Calculated properties

| Compound | Case | Functional | Remark | IIR per cell (E ⊥ surface) [km/mol] |
|---|---|---|---|---|
| Ru(0001) with hcp-site O at one-quarter-monolayer coverage in a (2×2) arrangement | band of the rock of CH3 bonded to N (mixed with the antisymmetric N-C stretch of CH3 bonded to N; the 2nd highest in wavenumber of 3 such; 12 modes per cell) at the reacting site after the step Hf(NMe2)4 → Hf(NMe2)3* + NMe2*, simulation cell of 1.0 nm² | r²SCAN+rVV10 | not checked against measurements; the product may have lower forms | 5.9 |
| amorphous SiO2 with 4.1 OH per nm² | band of the O-H stretch of hydrogen-bonded OH bonded to Si (the lower in wavenumber of 2 such; one mode per cell) at the reacting site before the step O-H* + O-Si(nPr)Cl2* → (O)2Si(nPr)Cl* + HCl (earlier: Si(nPr)Cl3 binds at O-H and loses Cl as HCl), 1.5 nm² cell | rev-vdW-DF2 | not checked against measurements; one small patch, and a learned potential made the glass | 0.2 |